Calculated properties

compound; symmetry; case; theory; remark; result
silicon carbide; P63mc; Si-site W at an a-type TED, 4H crystal, dislocation running along [0001], b = 1/3⟨11-20⟩, plane of glide (1-100), energetically preferred core of those found, line coverage of one defect per 10.1 Å; r²SCAN; -; "shortest interatomic distance to W at the core in charge state 0 1.86 Å; Löwdin charge on W at the dislocation core in charge state 0 1.07 e; distance of the lowest-energy site from the dislocation core centre, charge state 0 0.8 Å; ΔV/V (Voronoi) of its most favorable site in the clean core (q = 0) 36.3 %"
a-HfO2 on a-In2O3; -; "In vacancy with added 3 H (charge +2; 3.5 Å into the amorphous In2O3 from the interface; nearest its centre are H at 1.0 Å, O at 1.5 Å and H at 1.6 Å) in a stack"; PBEsol on HSE06 geometries; "atoms' shifts narrowly missed their lab check; one small model of the interface; includes a wider rearrangement of the stack"; "initial-state O 1s XPS shift produced by the defect at a single atomic site 4.8 Å from its center 0.03 eV; initial-state In 3d XPS shift produced by the defect at a single atomic site 5.0 Å from its center 0.10 eV"